Computed values

CoSi2 (cobalt disilicide) (Fm-3m), (111) cleavage with Se replacing Si atoms at the fracture plane, C1 fluorite type, Se density 2.05 nm⁻² (1/4 planar primitive cells), cell kept neutral, split between atomic planes 1.53 Å apart, Si as the outermost layer on each side / r²SCAN+rVV10 on r²SCAN geometries (remark: not checked against measurements) / E_seg per Se atom (bulk → relaxed cleavage surface, negative values weaken cohesion) -2.33 eV / relative shift of the relaxed separation work from the pure-crystal value -19.9 % / Griffith work of fracture after relaxation (both fracture surfaces together) 3.08 J m-2
Rh (rhodium) (Fm-3m), (111) cleavage with Se replacing Rh atoms at the fracture plane, Se areal density 4.0 nm⁻², i.e. 1 per 4 in-plane primitive cells, uncharged cell, interlayer spacing 2.19 Å at the cut / RPBE on rescaled r²SCAN geometries (remark: the same calculation in r2SCAN missed its lab check; may be of another magnetic state) / E_seg per Se atom (bulk → relaxed cleavage surface, negative values weaken cohesion) -1.87 eV / relative shift of the relaxed separation work from the pure-crystal value -31.8 %